Calculated properties

* AgLu3O6 [P-1, no. 2]: DFT (r2SCAN) convex hull distance ΔE_hull 0.0 meV/atom, atomization energy per atom 6.22 eV/atom, ρ_calc 9.47 g cm⁻³